crystal, symmetry, case, theory, result
Ca₂Cu₂Ga, Immm, -, r2SCAN, volumetric mass density 4.49 g/cc; formation energy ΔEcp relative to the most competing phases -7 meV/atom; E_coh 3.26 eV/atom; DOS at EF 0.42 per eV per atom
Au₉Ca₂Zn₃, C222, -, r2SCAN, volumetric mass density 13.07 g/cc; formation energy ΔEcp relative to the most competing phases 7 meV/atom; E_coh 3.29 eV/atom; DOS at EF 0.27 per eV per atom
Ba₁₆Se₃₂SnTi₇, Cm, no spin, HSEsol, volumetric mass density 5.02 g/cc
Mn₁₁Pb₈, Pnma, -, r2SCAN, volumetric mass density 9.34 g/cc; formation energy ΔEcp relative to the most competing phases 182 meV/atom; E_coh 2.87 eV/atom; DOS at EF 0.27 per eV per atom